[RPBE] Bi at the Σ13 (510)[001] symmetric tilt grain boundary in bcc Mo, one solute atom per 0.76 nm² (remark: only its sign in r2SCAN was checked against measurements): Rice-Wang change in the work of separation per solute atom (negative if embrittling) (solute at its most stable site on either fracture surface) = -2.63 eV